Computed values

gas-phase dissociative electron attachment e⁻ + CrO2H(OiPr) → Cr(O)H(OiPr) + O⁻ | CCSD(T)//ωB97X-D3(BJ) (remark: not checked against measurements; some of this molecule's thresholds have a large triples correction) | thermochemical threshold Eth(0 K) 3.86 eV
gas-phase dissociative electron attachment e⁻ + Ti(NMe2)3(OSiH3) → Ti(NMe2)2(OSiH3) + NMe2⁻ | PBE0-D3(BJ)//ωB97X-D3(BJ) (remark: not checked against measurements) | thermochemical threshold Eth(0 K) 2.81 eV
reaction Si(NCO)₄(g) + e⁻ → Si(NCO)₃(g) + NCO⁻(g) | CCSD(T)//ωB97X-D3(BJ) (remark: not checked against measurements) | thermochemical threshold Eth(0 K) 1.80 eV
gas-phase dissociative ionization e⁻ + Fe(iPr-amd)2 → Fe(iPr-amd)⁺ + iPr-amd + 2 e⁻, iPr-amd: N,N'-diisopropylacetamidinato | r2SCAN-D4//ωB97X-D3(BJ) (remark: not checked against measurements) | thermochemical threshold Eth(0 K) 9.80 eV
the gas-phase ion-pair formation e⁻ + Ru(NH2)(hfac)(CO)2 → Ru(hfac)(CO)2⁺ + NH2⁻ + e⁻, hfac: hexafluoroacetylacetonato | B2GP-PLYP-D3(BJ)//ωB97X-D3(BJ) (remark: not checked against measurements) | thermochemical threshold Eth(0 K) 10.23 eV
gas-phase dissociative ionization e⁻ + Zr(SiH3)(NMe2)3 → Zr(NMe2)3 + SiH3⁺ + 2 e⁻ | r2SCAN-D4//ωB97X-D3(BJ) (remark: not checked against measurements) | thermochemical threshold Eth(0 K) 11.03 eV
the gas-phase dissociative ionization e⁻ + MnCp(CO)(NH3) → Mn(CO)(NH3) + Cp⁺ + 2 e⁻ | B2GP-PLYP-D3(BJ)//ωB97X-D3(BJ) (remark: not checked against measurements; a ground state's spin is unsure; spin-contaminated) | thermochemical threshold Eth(0 K) 11.53 eV
gas-phase ion-pair formation e⁻ + WCl5(OtBu) → WCl4(OtBu)⁺ + Cl⁻ + e⁻ | B2GP-PLYP-D3(BJ)//ωB97X-D3(BJ) (remark: not checked against measurements) | thermochemical threshold Eth(0 K) 6.58 eV
gas-phase ion-pair formation e⁻ + Mg(EtCp)F → MgF⁺ + EtCp⁻ + e⁻ | CCSD(T)//ωB97X-D3(BJ) (remark: not checked against measurements) | thermochemical threshold Eth(0 K) 9.60 eV
the gas-phase ion-pair formation e⁻ + Te(NHMe)(NEtMe) → Te(NHMe)⁻ + NEtMe⁺ (rearranged) + e⁻ | r2SCAN-D4//ωB97X-D3(BJ) (remark: not checked against measurements) | thermochemical threshold Eth(0 K) 5.40 eV
gas-phase ion-pair formation e⁻ + AlMe3(thf) → AlMe2(thf)⁺ + CH3⁻ + e⁻, thf: tetrahydrofuran | CCSD(T)//ωB97X-D3(BJ) (remark: not checked against measurements) | thermochemical threshold Eth(0 K) 8.12 eV
the gas-phase dissociative electron attachment e⁻ + LaCp2(SH) → LaCp2 + SH⁻ | r2SCAN-D4//ωB97X-D3(BJ) (remark: not checked against measurements) | thermochemical threshold Eth(0 K) 1.70 eV
gas-phase dissociative electron attachment e⁻ + BMe2(tBu) → BMe(tBu)⁻ + CH3 | B2GP-PLYP-D3(BJ)//ωB97X-D3(BJ) (remark: not checked against measurements) | thermochemical threshold Eth(0 K) 4.31 eV
the gas-phase dissociative ionization e⁻ + Sn(nBu)Cl2 → Sn(nBu)Cl⁺ + Cl + 2 e⁻ | CCSD(T)//ωB97X-D3(BJ) (remark: not checked against measurements) | thermochemical threshold Eth(0 K) 10.52 eV
Cl⁻ production by DEA to gas-phase WCl₄(OH) with WCl₃(OH) as the neutral fragment | CCSD(T)//ωB97X-D3(BJ) (remark: not checked against measurements) | thermochemical threshold Eth(0 K) -0.36 eV
gas-phase dissociative ionization e⁻ + CrO2(OEt)2 → CrO2(OEt)⁺ + OEt + 2 e⁻ | B2GP-PLYP-D3(BJ)//ωB97X-D3(BJ) (remark: not checked against measurements; a structure keeps a stray imaginary mode) | thermochemical threshold Eth(0 K) 12.45 eV